{"formula": "N vacancy near the pseudomorphic Al0.5Ga0.5N/GaN(0001) interface", "case": "6.0 Å deep in Al0.5Ga0.5N, from interface 1 (Ga-polar (0001) GaN against Al0.5Ga0.5N), coordinated by 2 Al and 2 Ga", "xc": "DFT-HSE06", "remark": "one site in one model; one charge is only metastable; this method missed its lab check", "0/-1 CTL relative to the Al0.5Ga0.5N VBM [eV]": 3.89, "E_CBM(Al0.5Ga0.5N) − ε(0/-1) [eV]": 0.26}